{"formula": "Si(110):H (1 H per top Si) after H → F exchange at 0.8 sites/nm²", "case": "recoil ejection of SiF from the surface, 10.1 eV of recoil energy imparted along the outward normal to the entire SiF moiety, attached via 3 Si–Si bonds with its Si lying 1.31 Å beneath the topmost atom, 1.25 nm² simulation cell, 0 K, single run", "xc": "r2SCAN molecular dynamics", "peak restoring force on the SiF group [eV/Å]": 4.21, "outward normal displacement Δz of SiF at the force maximum [Å]": 1.11, "polar angle of the SiF flight direction upon escape from the surface [degrees]": 39, "E_trans,∥(SiF) on clearing the surface [eV]": 0.40, "KE_rot + KE_vib of SiF as it clears the surface [eV]": 0.58, "kinetic energy of the substrate when the SiF group clears the surface [eV]": 0.80}